First-principles data

- hexagonal GaP: PBEsol+D3(BJ) bulk modulus K 86 GPa [experiment: GaP (zincblende, F-43m): bulk modulus 88 GPa]
- tetragonal PdO [P4$_2$/mmc]: PBE bulk modulus K 158 GPa